Computed values

hexagonal BN was studied in DFT-r2SCAN (remark: doubtful), where its directional harmonic mean hole mass ⟨1/mh*⟩⁻¹ equals 0.977 m_0.
Cu2P2Se7 (No. 12) was studied in MACE-MPA-0 (machine-learned potential), where its formation energy equals 0.05 eV/atom.
Mo2VReS8 (No. 187) (+2% equibiaxial strain in (0001)) was studied in vdW-DF-C09, where its net spin moment equals 0.09 μB per atom.
Within PET-MAD-S 1.6 (machine-learned potential), Zr4C3N (Pm-3m) (on the lattice of Ti4C3N) is found to have a VRH shear modulus G of 283.5 GPa, a Hill-averaged Young's modulus of 726.0 GPa, a stiffness matrix element C11 of 1238 GPa, a stiffness matrix element C12 of 208.2 GPa and a stiffness matrix element C44 of 185.8 GPa.
Sc2CS (No. 160) was studied in DFT (LDA), where its directional harmonic mean hole mass ⟨1/mh*⟩⁻¹ equals 1.039 m_0.
ZnSnO2 (No. 25) was studied in PBE+D3(BJ)+U, where its electron effective mass equals 0.61 m_0.
Within PET-OMat-S (machine-learned potential), Nb3AlCN3 (No. 25) (remark: without LO-TO splitting) is found to have a highest phonon wavenumber at q = 0 (without LO–TO splitting) of 632 cm-1.
Within HSE06@PBE, ZnSiO3 (No. 12) is found to have a calculated smallest direct gap of 4.379 eV.
Within DFT-PBE, In3GaN4 (No. 6) (remark: doubtful: it includes the strain energy of another functional's geometry) is found to have a formation energy of 0.03 eV/atom.
Within DFT-PBEsol, NiCuAl (No. 156) is found to have a unit cell dimension a of 2.648 Å, a c of 5.960 Å, a ρ_calc of 6.848 g cm⁻³, a mean nearest-neighbour distance of 2.458 Å, a distance from copper to the closest atom in its first coordination shell of 2.513 Å and a longest center-to-vertex distance in the Cu coordination polyhedron of 2.648 Å.
Within PET-OMAD-S (machine-learned potential), chalcopyrite NaPN2 (I-42d) (-1.6% biaxial strain in the (001) plane) is found to have an E(ε) − E(0) of 3.730 meV per atom and a direction-averaged in-plane stress σip (positive for tension) of -3.358 GPa.
Within DFT-PBE, Mg2PCl (No. 160) is found to have a formation energy of -0.86 eV/atom.